Calculated properties

According to a dielectric-dependent hybrid+SOC, the junction between SrHf0.5Ti0.5O3 and PbSnO3, coherently strained to (001)-oriented SrHf0.5Ti0.5O3 has an Ev(first layer) - Ev(second layer) of -0.579 eV, a computed bandgap of the first layer of 4.728 eV and a computed bandgap of the second layer of 3.180 eV. At the r2SCAN+rVV10 level, a Fe (110) coating on Li2SiO3 (100) shows an interface distance d_int of 2.29 Å. According to r2SCAN+rVV10, a film of I4_1/amd YSi2 (103) on R-3m SrCN2 (01-12) (remark: this method failed a lab check: work of separation) has a W_sep of 0.57 J/m^2. According to r2SCAN+rVV10, I4/mmm MoSi2(110) on F-43m AlAs(110) has a shortest nearest-neighbor distance across the interface of 2.40 Å and a dipole-induced potential shift at the interface of -0.62 eV.